{"formula": "InCr2C", "sg": "P6_3/mmc, No. 194", "xc": "r2SCAN meta-GGA", "remark": "doubtful: the run may have ended in a false, metastable or unconverged electronic or spin state", "magnetic moment per atom [μB/atom]": 0.76}
{"formula": "VTi2Si2C5", "sg": "P3m1", "case": "on the lattice of NbTi2Si2C5", "xc": "DFT (PBEsol)", "magnetic moment per atom [μB/atom]": 0.04}
{"formula": "CoU2S5", "sg": "C2/c, No. 15", "case": "(001) in-plane biaxial strain of +1.5%", "xc": "r2SCAN meta-GGA", "magnetic moment per atom [μB/atom]": 0.62}
{"formula": "Mn4Co8ZnIn3", "sg": "Pm-3m", "xc": "HISS", "magnetic moment per atom [μB/atom]": 1.84}